First-principles data

crystal & symmetry & case & theory & result & measured \\
\hline
Y₂PbBr₄Cl₄ & C2/m, No. 12 & - & rev-vdW-DF2 & ΔEf -1.87 eV atom⁻¹ & - \\
Y8B9F8 & Amm2 & - & r²SCAN+rVV10, from the optical spectrum & intraband plasma frequency 3.76 eV & - \\
RhLaNaH₅ & P4/nmm, No. 129 & - & DFT (r2SCAN) & crystallographic density Dx 4.39 g/cc; formation energy with respect to competing phases 47 meV per atom; cohesion energy 3.27 eV atom⁻¹ & - \\
MoBa₃O₃N₂ & Fmm2, No. 42 & - & r²SCAN+rVV10 & ΔEf -2.18 eV atom⁻¹ & - \\
TbTl7 & Fm-3m & - & DFT (r2SCAN) & crystallographic density Dx 11.74 g/cc; formation energy with respect to competing phases 29 meV per atom; total density of states (TDOS) at EF 0.57 per eV per atom & - \\
Sr3Bi4I2 & I4/mmm & - & r²SCAN+rVV10 & ΔEf -1.13 eV atom⁻¹ & - \\
AlLiO₂ & P6₃mc, No. 186 & - & time-dependent LDA & TDDFT principal electron energy-loss peak position 24.0 eV & - \\
RbCl₅ & P6₃/mmc, No. 194 & - & r²SCAN+rVV10 & ΔEf -0.88 eV atom⁻¹ & - \\
Ba2Ge2HF & Amm2 & - & DFT (r2SCAN) & atomic volume 24.5 Å³ per atom & - \\
diaspore-type GaO₂H & - & - & r²SCAN, averaged at 300 K & mean hole effective mass mh* 1.62 m_e & - \\
B-V2O5 & C2/c & - & DFT (r2SCAN) & magnetic moment per atom 0.00 μB per atom & - \\
TiSrBaGeO₆ & Pmmm, No. 47 & - & hybrid DFT (HSE06) & computed Eg 3.90 eV & - \\
KHS & P4/nmm, No. 129 & - & DFT (r2SCAN) & magnetic moment per atom 0.00 μB per atom & - \\
CuTe & F-43m, No. 216 & - & DFT (r2SCAN) & magnetic moment per atom 0.00 μB per atom & - \\
Pb₂SrCl₆ & P-62m, No. 189 & - & hybrid DFT (HSE06) & computed smallest direct gap 4.23 eV & - \\
Pt₂TlS₃ & P-3m1, No. 164 & - & hybrid DFT (HSE06) & computed Eg 1.58 eV & - \\
GaThH & Cmcm, No. 63 & - & r²SCAN+rVV10 & magnetic moment per atom 0.00 μB per atom & - \\
NbTiLuO₆ & R3, No. 146 & - & hybrid DFT (HSE06) & computed smallest direct gap 4.69 eV; crystallographic density Dx 6.04 g/cc; formation energy with respect to competing phases 143 meV per atom & - \\
LiZnIn & P-6m2 & - & DFT (PBEsol) & magnetic moment per atom 0.00 μB per atom & - \\
HgCa₂P₂ & Pmmn, No. 59 & - & hybrid DFT (HSE06) & magnetic moment per atom 0.00 μB per atom & - \\
HgLi₂SeI₂ & Cmc2₁, No. 36 & - & r²SCAN+rVV10, for one domain at 0 K & magnitude of the longitudinal piezoelectric coefficient d33 along c 6.7 pC/N & - \\
TlCl & I4₁/amd, No. 141 & - & r²SCAN+rVV10 & computed smallest direct gap 2.71 eV & TlCl (Pm-3m): smallest direct gap = 3.42 eV \\
Sn₃Ir₂RuAc₃ & P-62m, No. 189 & element: Ir & r²SCAN, with a core hole & mean EB(Ir 4f7/2) with the core hole included 59.20 eV; range of Ir 4f7/2 core-level binding energies across sites 0.00 eV & - \\
Ag₂GeS₃ & Cmc2₁, No. 36 & - & at 0 K, r²SCAN+rVV10 & largest clamped electro-optic coefficient 4.72 pm/V; clamped (n³r)_max 100.0 pm/V; maximum clamped EO figure of merit n³r/εr (εr in the field direction) 9.55 pm/V & - \\